DFT results

Compound	Space group	Method	Remark	Result
CsAuMnTe2	Cmme	HSE06	not the ground state	formation enthalpy -0.78 eV per atom
LuZr3N4	Cmmm, No. 65	revTPSS	-	theoretical electronic band gap 0.00 eV